{"compound": "amorphous Si42C10O64 cell representing H-free SiOC with 9 at.% C", "system": "one H2 molecule, at one cell's lowest site, centred 3 Å from the nearest atom of the undisturbed glass, closest contacts H to O 2.71 Å and H to O 2.80 Å, at rest", "method": "r²SCAN+rVV10", "remark": "the glass is a bond-switching model", "net charge of the molecule from Bader analysis [e]": 0.01, "length of the intramolecular bond (r_intra) [Å]": 0.746, "maximum atomic displacement of the glass [Å]": 0.02, "ΔE_strain of the amorphous host [eV]": 0.00}
{"compound": "amorphous organosilicate dielectric (SiCOH) averaging 0.33 methyl groups per silicon atom (simulated as Si30C10O55H30)", "system": "one H2O molecule, at the TS, bottleneck of one cell, d(center–nearest atom) = 1.86 Å in the unperturbed host, guest–host d_min = 1.91 Å for H···O", "method": "r²SCAN+rVV10", "remark": "the glass is a bond-switching model", "net charge of the molecule from Bader analysis [e]": -0.02, "maximum bond length in the molecule [Å]": 0.969, "maximum atomic displacement of the glass [Å]": 0.65, "ΔE_strain of the amorphous host [eV]": 0.14}
{"compound": "amorphous porous organosilicate (SiCOH) with a 2:3 molar ratio of methyl groups to silicon (Si27C18O45H54 structural model)", "system": "one CH4 molecule, lowest-energy interstitial site of one cell, centre 2.55 Å from the nearest pristine host atom, shortest nonbonded contact H···H 2.34 Å, static configuration", "method": "r²SCAN+rVV10", "remark": "the glass is a bond-switching model", "net charge of the molecule from Bader analysis [e]": 0.00, "maximum bond length in the molecule [Å]": 1.093, "maximum atomic displacement of the glass [Å]": 0.42, "ΔE_strain of the amorphous host [eV]": 0.03}
{"compound": "amorphous-phase SiO2", "system": "one CO2 molecule, lowest-energy interstitial site of one cell, centre 3.17 Å from the nearest pristine host atom, shortest nonbonded contact O···O 3.04 Å, static configuration", "method": "r²SCAN+rVV10", "remark": "a learned potential made the glass", "net charge of the molecule from Bader analysis [e]": -0.01, "maximum bond length in the molecule [Å]": 1.171, "maximum atomic displacement of the glass [Å]": 0.05, "ΔE_strain of the amorphous host [eV]": 0.01}
{"compound": "amorphous SiOCN with 11% H (modelled as Si40O40N18C10H14)", "system": "one CO2 molecule, at one cell's lowest site, centred 2.85 Å from the nearest atom of the undisturbed glass, closest contact O to H 2.18 Å, at rest", "method": "r²SCAN+rVV10", "remark": "the glass is a bond-switching model; for the intact gas, which may also react with the glass", "net charge of the molecule from Bader analysis [e]": -0.03, "maximum bond length in the molecule [Å]": 1.170, "maximum atomic displacement of the glass [Å]": 0.16, "ΔE_strain of the amorphous host [eV]": 0.01}
{"compound": "hydrogenated a-SiCN containing 39 atom % H (Si36N22C28H54 supercell)", "system": "one HCl molecule, saddle point at one cell's diffusion bottleneck, centred 0.98 Å from the closest atom of the pristine glass, with a shortest contact of 2.05 Å (H–H)", "method": "r²SCAN+rVV10", "remark": "the glass is a bond-switching model; for the intact gas, which may also react with the glass; the gas reacts beyond the saddle", "net charge of the molecule from Bader analysis [e]": -0.05, "length of the intramolecular bond (r_intra) [Å]": 1.278, "maximum atomic displacement of the glass [Å]": 2.26, "ΔE_strain of the amorphous host [eV]": 1.08}
{"compound": "phosphosilicate glass (P/Si molar ratio 0.125, simulated as Si32P4O74)", "system": "one CO2 molecule, static geometry at the minimum-energy site of one simulation cell, centre 2.86 Å from the closest atom of the guest-free glass, closest contact C···O = 2.83 Å", "method": "r²SCAN+rVV10", "remark": "the glass is a bond-switching model", "net charge of the molecule from Bader analysis [e]": -0.03, "maximum bond length in the molecule [Å]": 1.171, "maximum atomic displacement of the glass [Å]": 0.12, "ΔE_strain of the amorphous host [eV]": 0.02}
{"compound": "organosilicate glass (SiCOH) with 25% of its bridges as Si-CH2-Si (Si32C16O48H32 model)", "system": "one Cl2 molecule, static geometry at the minimum-energy site of one simulation cell, centre 2.44 Å from the closest atom of the guest-free glass, closest contact Cl···H = 2.62 Å", "method": "r²SCAN+rVV10", "remark": "the glass is a bond-switching model; for the intact gas, which may also react with the glass", "net charge of the molecule from Bader analysis [e]": -0.02, "length of the intramolecular bond (r_intra) [Å]": 1.995, "maximum atomic displacement of the glass [Å]": 0.17, "ΔE_strain of the amorphous host [eV]": 0.04}